First-principles data

Task: estimate the r2SCAN with semicore states result for an O atom (bonded to 2 Ga at 1.79 Å) in amorphous Ga-Zn oxide (Ga:Zn = 2:1) (defect-free, quenched sample 4) (remark: such values missed their lab check; a learned potential made the glass; the sign means little, as η is near 1).
Answer: ¹⁷O quadrupole coupling constant (C_Q) 4.94 MHz

Q: What does HSE06-D3(BJ)//r2SCAN+rVV10 give for the etch step (*O)2(*S)SiF + H(g) → (*O)2SiHF + *S• (H• breaking the Si-S back bond, from the Si side; S in place of one of the site's O neighbours) on α-cristobalite SiO2(101) with 4.9 single silanols per nm² (1.63 nm² cell)?
A: The calculated initial thin-slab band gap including surface states is 6.44 eV, the vacuum-aligned HOMO level of the starting slab is -7.87 eV, the slab conduction band minimum (CBM) including surface states, relative to vacuum, before reaction is -1.43 eV, the calculated thin-slab band gap including surface states at the transition state is 2.63 eV and the calculated band gap of the thin slab with adsorbed products, including surface states is 2.62 eV.

Task: estimate the PBEsol result for the band of the bend of CH bonded to two C (mixed with the C-C stretch of CH bonded to two C; the 2nd highest in wavenumber of 9 such; one mode per cell) at the reacting site after the step OH* + aniline → NHPh* + H2O on hydroxylated (-111) surface of monoclinic HfO₂ with 2.3 terminal OH/nm² and 2.3 bridging OH/nm² (1.3 nm² supercell) (remark: not checked against measurements; the product may have lower forms).
Answer: surface-normal component of the infrared intensity per cell 1.5 km/mol

Q: What does HSE06 give for near-interfacial V_N (F added) in Si₂N₂O/Si(001) (Si side of interface 1, d = 0.2 Å) (remark: one site in one model; not checked against measurements)?
A: The E_bind(F) referenced to F interstitial 3.3 Å deep in a-Si₂N₂O, E_F = E_C of Si, positive for binding is 1.38 eV.

Q: What does PBEsol ΔSCF on r2SCAN geometries give for an O atom (bonded to 2 Si at 1.61 to 1.67 Å with an angle of 126°; 2.4 Å from the defect's centre; 3.4 Å into the amorphous SiO2 from the electrode's outer plane) at an O vacancy (1.7 Å into the amorphous SiO2 from the electrode's outer plane) in a stack of amorphous SiO2 between W(110) electrodes with 1.8 more O per nm² (remark: atoms' shifts narrowly missed their lab check; one small model of the interface; the stack has a lower, rebuilt form)?
A: The O 1s binding energy shift with respect to the same atom without the defect is -0.77 eV, the O 1s core-level shift in the initial-state approximation, with respect to the same atom in the absence of the defect is -0.24 eV and the O 1s ΔBE, final-state part (with defect minus without, same atom) is -0.53 eV.

Task: estimate the DLPNO-CCSD(T)/CBS//B3LYP-D4 plus ωB97M-V/SMD solvation with no outer waters result for the solution equilibrium [Ge(OH)₆]^2- + C₂H₆O₂ <=> [Ge(C₂H₄O₂)(OH)₄]^2- + 2 H₂O with water as the solvent (ligand, in any protonation state: ethylene glycol) (remark: not checked against measurements, and ωB97M-V/SMD's mean absolute error on binding constants is 9.3 log units).
Answer: logarithmic equilibrium constant log K at 25 °C 4.5

Task: estimate the r2SCAN+rVV10 result for the etch step *RuO2 + *F → RuO2F(g) (the Ru is an adatom, and takes F from the terrace) on Ru(10-10) with its terrace covered by 1.1 F per nm² (surface unit cell of 0.92 nm²) (remark: r2SCAN+rVV10's magnetism here may be an artefact; the open-shell product is less sure).
Answer: ZPE correction to ΔE_r to the separated products -0.03 eV

Q: What does r2SCAN+rVV10//rev-vdW-DF2 give for the reaction 1/2 [RhCl(CO)2]2(g) + 1/3 NH3(g) → Rh(s) + 2 CO(g) + 1/6 N2(g) + HCl(g) (remark: this method missed its lab check, putting depositions too far uphill)?
A: The reaction energy from total electronic energies is 2.14 eV, the reaction free energy at 200 °C with each gas at 1 bar is 0.40 eV, the reaction free energy at 300 °C with each gas at 1 bar is 0.08 eV and the reaction free energy at 400 °C with each gas at 1 bar is -0.24 eV.

Task: estimate the r2SCAN+rVV10 result for the band of the bend of CH bonded to two C and Ru (mixed with the C-C stretch of CH bonded to two C and Ru; the 3rd highest in wavenumber of 5 such; 3 modes per cell) at the reacting site after the step O-H* + Ru(EtCp)2 → O-Ru(EtCp)* + EtCpH on hydroxylated α-Al₂O₃(0001) (15.3 bridging OH/nm²) (1.4 nm² supercell) (remark: such values missed their lab check in r2SCAN+rVV10; the product may have lower forms).
Answer: harmonic band position averaged over modes with intensities as weights 1030 1/cm

Task: estimate the RPBE result for Mn at the Σ3 (111)[1-10] symmetric tilt grain boundary in fcc Ir (one solute atom per 0.77 nm²) (remark: only its sign in r2SCAN was checked against measurements).
Answer: solute-induced change in the work of separation per solute atom in the Rice-Wang model, solute staying where cleavage leaves it (negative = embrittling) 0.11 eV

Q: What does CCSD(T) with measured sublimation enthalpies give for the reaction Cu(hfac)(vtms)(g) + 1/2 CH3CH2OH(g) → Cu(s) + Hhfac(g) + vtms(g) + 1/2 CH3CHO(g) (Hhfac: hexafluoroacetylacetone (enol), hfac: hexafluoroacetylacetonate, vtms: vinyltrimethylsilane, SiC5H12)?
A: The reaction enthalpy at 298 K is 0.80 eV.

Q: What does rev-vdW-DF2 give for the band of the O-H stretch of weakly hydrogen-bonded OH bonded to Si (3 modes per cell) at the reacting site after the step O-H* + HfCl4 → O-HfCl3* + HCl on (0001)-oriented SiC (4H polytype) with one OH bonded to each uppermost silicon atom (1.0 nm² supercell) (remark: an idealized termination; the product may have lower forms)?
A: The harmonic band position averaged over modes with intensities as weights is 3549 1/cm.